Simulation summary

compound	space group	case	functional	volume [Å3/atom]
PdAuSn8	C222	1/1 superlattice	DFT-PBEsol	24.2
MoNi3Cu2Pd2	Pmm2	1 + 1 superlattice	DFT-r2SCAN	12.5